DFT results

Task: estimate the r2SCAN result for O2 Sr1 in C2/c, no. 15.
Answer: energy above hull 6 meV/atom, cohesive energy 4.58 eV/atom and density 4.42 g/cm³
In the lab, O2 Sr1 (I4/mmm) shows a density of 4.78 g/cm³.

Q: What does r2SCAN+U give for the Ba1 F6 Ni1(10-10) surface in R-3m, no. 166 (outermost layer F (out of 3 F), subsurface 2 F (out of 3 F) and BaNi)?
A: The filled surface states above valence top is 0.37 eV and the tensile surface stress averaged over directions is 0.6 N/m.

Task: estimate the r2SCAN result for a random alloy of YMgAl0.762In0.238 in P-62m.
Answer: volume 24 Å³/atom

Q: What does r2SCAN give for the (001) surface of Ti8C2N3 in C2/m (ending in N over 4 Ti)?
A: The work function is 4.8 eV.

Task: estimate the r2SCAN with HSE06 band edges result for Sc vacancy in ScGa3N4 in Cm (remark: further charges may be stable).
Answer: unpaired electrons (charge -3) 0.00

Q: What does r2SCAN+rVV10 give for the (001) surface of BaAu2Sb2 in P21/m (ending in half a plane of Sb over Au)?
A: The work function is 4.2 eV.

Task: estimate the HSE06 on a learned potential's paths result for Cu migration by the vacancy mechanism in SrCuSbOSe2 in P21/m (charge: 1, path: the easiest).
Answer: migration barrier 0.34 eV

Q: What does r2SCAN give for the cubic perovskite EuPdH3(100) surface (outermost layer PdH2, subsurface EuH)?
A: The work function is 4.8 eV.

Q: What does r2SCAN give for the H2 O3 P1 Rb1(100) surface in P2_1/c, no. 14 (outermost layer H, subsurface HO, P (out of RbPO), a half-occupied layer of O, RbO (out of RbPO), H and O)?
A: The surface energy is 0.3 J/m2.

Q: What does r2SCAN give for the Cu3 O2(11-20) surface in R-3m, no. 166 (outermost layer a half-occupied layer of Cu, subsurface CuO2)?
A: The surface energy is 0.3 J/m2.

Task: estimate the r2SCAN result for the Hf4 N1(110) surface in Pm-3m, no. 221 (outermost layer a half-occupied layer of Hf, subsurface Hf2N).
Answer: work function 3.5 eV

Q: What does HSE06 give for the O6 Sb2 U1(001) surface in C2/m, no. 12 (outermost layer O, subsurface Sb, from the bulk band edges)?
A: The electron affinity is 3.5 eV.